We ran DFT (r2SCAN) on a P dopant on an As site in Sc<sub>4</sub>SiAsS<sub>2</sub> (space group P2/m) (1 in every 4 substituted) and found that its DOS within ~0.4 eV of E<sub>F</sub> is 0.267 states/eV per atom.
When Ti<sub>2</sub>NbSn (space group Ama2) is calculated with DFT (PBEsol), the DOS within ~0.4 eV of E<sub>F</sub> is 1.370 states/eV per atom.
We ran DFT (r2SCAN) on a Sn dopant on a Ta site (site 2 of 2) in Ta<sub>3</sub>Ti<sub>2</sub>VC<sub>6</sub> (space group P-1) (1 in every 6 substituted) and found that its DOS within ~0.4 eV of E<sub>F</sub> is 0.381 states/eV per atom.
We ran DFT (PBEsol) on Mn<sub>6</sub>Co<sub>5</sub>Ge (space group Cmmm) and found that its DOS within ~0.4 eV of E<sub>F</sub> is 0.725 states/eV per atom, its electron spin polarization in an energy window around E<sub>F</sub> is 54.49 % and its maximum atom-resolved spin moment is 2.873 μ_B.
When a neutral vanadium-site vacancy (site 1 of 3) in NbV<sub>3</sub>O<sub>8</sub> (space group Pm) (24 atoms per supercell) is calculated with hybrid DFT (HSE06), the DOS within ~0.4 eV of E<sub>F</sub> is 0.003 states/eV per atom, the net spin magnetization integrated over the cell is 3 μ_B and the maximum atom-resolved spin moment is 0.789 μ_B.
When a Hf dopant on a Zr site in C15 ZrCo<sub>2</sub> (1 in every 8 substituted) is calculated with r2SCAN+rVV10, the DOS within ~0.4 eV of E<sub>F</sub> is 1.188 states/eV per atom.
When a Mg dopant on an In site in PtIn<sub>2</sub> (space group Fm-3m) (1 in every 16 substituted) is calculated with mTASK, the DOS within ~0.4 eV of E<sub>F</sub> is 0.363 states/eV per atom.
We ran DFT (PBEsol) on an In dopant on a Sn site (6-fold site) in YV<sub>6</sub>Sn<sub>6</sub> (space group P6/mmm) (dopant: In, 16.7%) and found that its DOS within ~0.4 eV of E<sub>F</sub> is 0.702 states/eV per atom.
We ran hybrid DFT (HSE06) on an O dopant on a C site in TiTa<sub>2</sub>C<sub>2</sub> (space group C2/c) (1 in every 12 substituted) and found that its DOS within ~0.4 eV of E<sub>F</sub> is 0.382 states/eV per atom.
When neutral Ru on the Rh site (site 1 of 2) in RuRh<sub>3</sub>Al<sub>4</sub> (space group Pmmm) (32 atoms per supercell) is calculated with DFT (LDA), the DOS within ~0.4 eV of E<sub>F</sub> is 0.258 states/eV per atom.
We ran OFR2 on Ba3Au2Zn2P4 (space group P-3m1) and found that its DOS within ~0.4 eV of E<sub>F</sub> is 0.170 states/eV per atom.
When Ga substituting for B (next to 1 B and 8 Fe) in Fe6B2Ge (space group Immm) (1 in 8) is calculated with DFT (PBEsol), the DOS within ~0.4 eV of E<sub>F</sub> is 0.916 states/eV per atom, the electron spin polarization in an energy window around E<sub>F</sub> is -32.81 %, the net spin magnetization integrated over the cell is 41.12 μ_B and the maximum atom-resolved spin moment is 2.141 μ_B.
When TaSi7C8 (space group Cm) is calculated with MS0, the DOS within ~0.4 eV of E<sub>F</sub> is 0.144 states/eV per atom.
When Mo substituting for Ti in Ti2ZnN (space group P63/mmc) (1 in 16) is calculated with hybrid DFT (HSE06), the DOS within ~0.4 eV of E<sub>F</sub> is 0.377 states/eV per atom.
When a Pt dopant on a Ru site in Sc<sub>4</sub>RuAg (space group P4/mmm) (1 in every 4 substituted) is calculated with r2SCAN+SOC, the DOS within ~0.4 eV of E<sub>F</sub> is 1.168 states/eV per atom.
We ran hybrid DFT (HSE06) on La<sub>2</sub>Ir<sub>4</sub>AsP<sub>3</sub> (space group P-4m2) and found that its DOS within ~0.4 eV of E<sub>F</sub> is 0.300 states/eV per atom.
When ZrTiMnRu (space group F-43m) is calculated with WC, the DOS within ~0.4 eV of E<sub>F</sub> is 0.810 states/eV per atom, the electron spin polarization in an energy window around E<sub>F</sub> is -18.19 %, the maximum atom-resolved spin moment is 0.358 μ_B, the E<sub>MCA</sub> (positive: easy axis, negative: easy plane) is 0.000 meV/atom, the uniaxial magnetocrystalline anisotropy constant K<sub>u</sub> (positive for easy axis) is 0.000 MJ/m³ and the local orbital moment on the most magnetic species is 0.013 μ_B.
When Pd substituting for Ni (site 1 of 2) in Hf2ZrNi2Si3 (space group C2/m) (1 in 12) is calculated with hybrid DFT (HSE06), the DOS within ~0.4 eV of E<sub>F</sub> is 0.351 states/eV per atom.
We ran DFT (r2SCAN) on neutral Nb on the Si site in Nb<sub>4</sub>C<sub>2</sub>SiSn (space group P-6m2) (32 atoms per supercell) and found that its DOS within ~0.4 eV of E<sub>F</sub> is 0.487 states/eV per atom.
When Nb substituting for Ti in TiMoSi3C5 (space group P3m1) (1 in 4) is calculated with hybrid DFT (HSE06), the DOS within ~0.4 eV of E<sub>F</sub> is 0.231 states/eV per atom.
We ran r2SCAN+rVV10 on Au substituting for Ni (next to 3 Fe and 9 Ni) in FeNi4 (space group R-3m) (1 in 28) and found that its DOS within ~0.4 eV of E<sub>F</sub> is 0.999 states/eV per atom, its electron spin polarization in an energy window around E<sub>F</sub> is -71.93 %, its net spin magnetization integrated over the cell is 39.49 μ_B and its maximum atom-resolved spin moment is 2.916 μ_B.
We ran r2SCAN+rVV10 on a Sb dopant on a Se site (site 3 of 4) in Ta<sub>3</sub>RuSe<sub>8</sub> (space group Cm) (1 in every 16 substituted) (remark: doubtful: the cells may differ in a second way, such as a distortion that only some of them made, so their differences needn't come from the stated change) and found that its DOS within ~0.4 eV of E<sub>F</sub> is 0.397 states/eV per atom.
We ran DFT (r2SCAN) on Cl substituting for S in NiAs-type NbS (space group P63/mmc) (1 in 18) and found that its DOS within ~0.4 eV of E<sub>F</sub> is 0.614 states/eV per atom.
When BaCaAu<sub>2</sub> (space group P4/mmm) is calculated with DFT (r2SCAN), the DOS within ~0.4 eV of E<sub>F</sub> is 0.649 states/eV per atom.
We ran DFT (LDA) on Au2In3Sb (space group P-4m2) and found that its DOS within ~0.4 eV of E<sub>F</sub> is 0.361 states/eV per atom.
We ran HISS on a P dopant on a Se site in Y<sub>4</sub>CSeS<sub>2</sub> (space group P2/m) (dopant: P, 25%) and found that its DOS within ~0.4 eV of E<sub>F</sub> is 0.225 states/eV per atom.
We ran hybrid DFT (HSE06) on Zr<sub>12</sub>AlIn<sub>5</sub>N<sub>6</sub> (space group P-62m) and found that its DOS within ~0.4 eV of E<sub>F</sub> is 0.301 states/eV per atom.
When a Zn dopant on a Ga site in Sr<sub>5</sub>Ga<sub>2</sub>Bi (space group Fmmm) (1 in every 8 substituted) is calculated with vdW-DF3-opt1 (remark: doubtful: the average over energy may be far from the value at the Fermi level itself, and can even change the other way), the DOS within ~0.4 eV of E<sub>F</sub> is 0.847 states/eV per atom.
We ran hybrid DFT (HSE06) on LaYSc<sub>6</sub> (space group P-6m2) and found that its DOS within ~0.4 eV of E<sub>F</sub> is 1.322 states/eV per atom.
We ran optB88-vdW on a substitutional Ta dopant (16-fold site) in Nb (space group P6<sub>3</sub>/mmc) (1 in every 36 substituted) and found that its DOS within ~0.4 eV of E<sub>F</sub> is 0.883 states/eV per atom.
When a neutral Bi-site vacancy (site 1 of 2) in Sr<sub>8</sub>ZnBi<sub>5</sub> (space group I-4) (28 atoms per supercell) is calculated with HSE03, the DOS within ~0.4 eV of E<sub>F</sub> is 0.489 states/eV per atom.
When Pt<sub>2</sub>In<sub>3</sub> (space group P-3m1) is calculated with r2SCAN+D3(BJ), the DOS within ~0.4 eV of E<sub>F</sub> is 0.231 states/eV per atom.